cubic CaSe(100) with a C40 NbGe2(0001) overlayer / r2SCAN+rVV10 with HSE06 band edges (remark: this method failed a lab check: a barrier's change between two metals on one substrate) / electron Schottky barrier 1.10 eV / hole Schottky barrier 1.74 eV
cubic C(110)/cubic ScNiBi(110) interface / r2SCAN+rVV10 with HSE06 band edges / valence band offset of C with respect to ScNiBi -1.13 eV / conduction band offset of C with respect to ScNiBi 3.97 eV
hexagonal YSc2Te3 in P63/mmc / r2SCAN+rVV10 / highest magnetic moment on any atom 0.43 μB / magnetization 0.14 T / magnitude of the spin polarization at the Fermi level 18 % / lowest energy among non-FM spin configurations, referenced to FM 6 meV per magnetic atom
P42/nmc ZrO2(101) on I41/amd NbBO4(100) / r2SCAN+rVV10 with HSE06 band edges / valence band offset of ZrO2 with respect to NbBO4 -0.429 eV / conduction band offset of ZrO2 with respect to NbBO4 0.960 eV
cubic Ir(100) on top of tetragonal BaWO4(001) / r2SCAN+rVV10 (remark: this method failed a lab check: work of separation) / W_sep 1.27 J m-2
P63/mmc Ru(0001) on Pnma YAlO3(110) / r2SCAN+rVV10 with HSE06 band edges (remark: this method failed a lab check: a barrier's change between two metals on one substrate) / electron Schottky barrier 3.44 eV / hole Schottky barrier 3.92 eV
cubic TiN(100) on top of B20 PdGa(100) / r2SCAN+rVV10 / W_sep 1.42 J m-2 / shortest film–substrate distance 2.13 Å / ΔΦ (TiN relative to PdGa) -1.63 eV
tetragonal MgH2(110)/rhombohedral LaCuO2(01-12) interface / r2SCAN+rVV10 with HSE06 band edges / valence band offset of MgH2 with respect to LaCuO2 -0.566 eV / conduction band offset of MgH2 with respect to LaCuO2 0.497 eV
Ir(001) coating on orthorhombic perovskite-structured NaTaO3(120) / r2SCAN+rVV10 with HSE06 band edges / electron Schottky barrier 0.573 eV
orthorhombic CuTe(001) on top of tetragonal AlGaAs2(100) [zincblende (110)] / r2SCAN+rVV10 / shortest film–substrate distance 3.69 Å / interface dipole -0.246 eV
Fm-3m CaS(100) on Pm-3m ScF3(100) / r2SCAN+rVV10 with HSE06 band edges / valence band offset of CaS with respect to ScF3 4.51 eV / conduction band offset of CaS with respect to ScF3 -0.886 eV
Ti14Sn2O3 in C2/m / r²SCAN / mean atomic volume 15.2 Å^3/atom